amorphous Si₃N₄ film surface with NH₂ and NH site densities of 4.3 and 4.3 nm⁻², respectively, reaction HfI4 → HfI3* + I*, surface cell area 1.16 nm² by rev-vdW-DF2//r2SCAN+rVV10 (remark: r2SCAN+rVV10 missed its lab check on barriers; includes a surface proton's move; its edge-sharing tetrahedra may be unusually reactive; one patch of a glass that a learned potential made; the saddle may be that of another motion; the slab has a lower form) → activation barrier from the adsorbed state 1.66 eV
elementary step AlH₃I* + * → AlH₂I* + H* on Cu(111) by RPBE//rev-vdW-DF2 (remark: a bond is so stretched that an adsorbate may be little more than its pieces; the path may not begin at the reactant's pose; the saddle is mainly another motion than the bond's breaking) → activation energy from the adsorbed reactant 0.03 eV